Computed values

Calculations on CrMoO4F(001) (space group P4/nmm) (terminated by CrO4F over 2 Mo) with r2SCAN+U yield an empty surface state depth below EC of 0.69 eV and a mean of the two principal surface stresses (tension positive) of 1.1 N/m.
Calculations on antisite K on the Dy sublattice in KDyS2 (space group R-3m) with r2SCAN+rVV10 with HSE06 band edges (remark: further charges may be stable; 4f levels left out) yield a transition level ε(2-/-) measured from the VBM of 0.95 eV and a transition level ε(2-/-) measured down from the CBM of 2.27 eV.
With r2SCAN+rVV10 with HSE06 band edges, we obtain for the Te vacancy in Ba2OTe (space group P4/nmm) (growth conditions giving the lowest defect formation energy) a defect formation energy E^f for a mid-gap Fermi level of -0.97 eV.
With r2SCAN, we obtain for ScMgGa2(001) (space group P4/mmm) (terminated by ScMg over 2 Ga and, on the other side, terminated by 2 Ga over ScMg) an averaged surface energy E_surf of 1.66 J m-2 and a tensile surface stress averaged over both faces and all in-plane directions of 0.0 N/m.
Calculations on the O vacancy in TlCd(NO2)3 (space group R3) (Wyckoff 9b, (x, y, z) = (0.11, 0.38, 0.43)) with HSE06 yield a transition level ε(0/+) measured from the VBM of 1.76 eV, a transition level ε(0/+) measured down from the CBM of 2.10 eV, a transition level ε(-/0) measured from the VBM of 3.49 eV and a transition level ε(-/0) measured down from the CBM of 0.37 eV.
With HSE06, we obtain for interstitial Ni in 2H-MoS2 (space group P63/mmc) (remark: further charges may be stable) a transition level ε(0/+) measured from the VBM of 0.49 eV and a transition level ε(0/+) measured down from the CBM of 0.97 eV.
With r2SCAN+rVV10 with HSE06 band edges, we obtain for a F dopant on an O site in As2SO6 (space group P2_12_12) (Wyckoff 4c, x = 0.09, y = 0.24, z = 0.87, in the chemical potential limit that most favors the defect) (remark: further charges may be stable) a formation energy in the +1 charge state with the Fermi level at the valence band maximum of -1.32 eV, a formation energy in the 0 charge state with the Fermi level at the valence band maximum of 1.75 eV and a formation energy in the -1 charge state with the Fermi level at the valence band maximum of 4.79 eV.
Calculations on the (210) surface of CsLiCdP2O7 (space group Pmc21) (ending in half a plane of O over half a plane of Cs2Li4O4, half a plane of O and O, from the bulk band edges) with HSE06 yield an IP of 7.72 eV.
Calculations on Eu on Hg's site in BaHgSe2 (space group Pmc21) (site 2b at 0.5 0.14 0.51) with r2SCAN+rVV10 with HSE06 band edges yield a transition level ε(0/+) measured from the VBM of 0.60 eV and a transition level ε(0/+) measured down from the CBM of 0.96 eV.
With r2SCAN with HSE06 band edges, we obtain for Zr on Y's site in Y2Mo4O15 (space group P21/c) (in the growth that favours it most) (remark: further charges may be stable) a formation energy in the +1 charge state with the Fermi level at the valence band maximum of -2.92 eV and a formation energy in the 0 charge state with the Fermi level at the valence band maximum of 0.68 eV.
Calculations on Al5O8(10-10) (space group P6_3mc) (terminated by a half layer of O over O) with r2SCAN yield a work function Φ of 7.17 eV.
Calculations on the (101) surface of UCu2Ge2 (space group I4/mmm) (ending in Cu over Ge and, on the other side, ending in U over Cu) with r2SCAN yield an averaged surface energy E_surf of 1.55 J m-2 and a tensile surface stress averaged over both faces and all in-plane directions of 0.6 N/m.